With PBEsol at r2SCAN's lattice, we obtain for the C_{Si}–V_{Si} complex in α-quartz silicon(IV) oxide (charge 0, C1 symmetry, local vibrational mode: the 3rd highest of 5, in a phonon gap) (remark: its lab check passed, but had no case like this; may depend on the cell's size and k-points) a harmonic wavenumber of 913 cm-1.

With DFT (PBEsol), we obtain for the band of the Si-H stretch of SiH bonded to two Cl and Ge (one mode per cell) at the reacting site after the step SiH2Cl2(g) → SiHCl2* + H* (at neighbouring atoms of two dimers in one row (bare Ge and bare Ge)) on clean Si(001)-2×1 (2.4 nm² cell) (remark: the product may have lower forms) a harmonic wavenumber of 2156 cm-1.

With DFT (r2SCAN), we obtain for Cᵢ in 4H-carborundum [P6₃mc] (4H polytype, charge -2, C1 symmetry, local vibrational mode: the 2nd highest of 2) a harmonic wavenumber of 1037 cm-1, a harmonic wavenumber (¹³C in place of ¹²C at the defect's C) of 1025 cm-1 and a harmonic wavenumber (¹³C in place of ¹²C at a C 1.47 Å from the defect's C) of 1020 cm-1.

Calculations on the C_{O}–Hᵢ complex in m-hafnium(IV) oxide (charge +1, at a 3-fold site of O, C1 symmetry, local vibrational mode: the highest of 3, mainly a stretch of C-H) with HSE06 at r2SCAN's lattice yield a harmonic wavenumber of 3152 cm-1.

With DFT (r2SCAN), we obtain for the Si_{N}–Hᵢ complex in β-trisilicon tetranitride (charge 0, C1 but nearly Cs symmetry, local vibrational mode: the highest of 2, mainly a stretch of Si-H) a harmonic wavenumber of 2257 cm-1, a harmonic wavenumber (D in place of the defect's H) of 1622 cm-1 and a harmonic wavenumber (³⁰Si in place of ²⁸Si at a Si 1.48 Å from the defect's H) of 2255 cm-1.

Calculations on the band of the antisymmetric C-H stretch of CH3 bonded to Si (the lower in wavenumber of 2 such; 2 modes per cell) at the reacting site after the step SiMe3(NMe2) → SiMe3* + NMe2* on bare AlN(10-10) (cell area 0.9 nm²) with r2SCAN+rVV10 (remark: the product may have lower forms) yield a harmonic wavenumber (intensity-weighted mean) of 3089 cm-1, an anharmonic wavenumber (Morse estimate) of 2963 cm-1 and a harmonic wavenumber with D in place of H of 2284 cm-1.

With DFT (PBEsol), we obtain for the band of the O-H stretch of hydrogen-bonded OH bonded to two Al (the 3rd highest in wavenumber of 3 such; one mode per cell) at the reacting site after the step O-H* + SiMe3Cl → O-SiMe3* + HCl on α-Al₂O₃(0001) (hydroxylated, bridging OH: 15.3 nm⁻²) (cell area 1.4 nm²) (remark: such values missed their lab check in r2SCAN+rVV10; the product may have lower forms) a harmonic wavenumber of 3527 cm-1.

With DFT (r2SCAN), we obtain for Be on Ga's site next to S on O's site in beta-Ga2O3 [C2/m] (charge +3, at a 6-fold site of Ga and a 4-fold site of O, C1 but nearly Cs symmetry, local vibrational mode: the 2nd highest of 3, an asymmetric O-S-O stretch) (remark: its lab check passed, but had no case like this; the structure may be metastable in r2SCAN) a harmonic wavenumber of 897 cm-1, a harmonic wavenumber (³⁴S in place of ³²S at the defect's S) of 888 cm-1 and a harmonic wavenumber (¹⁸O in place of ¹⁶O at an O 1.58 Å from the defect's S) of 875 cm-1.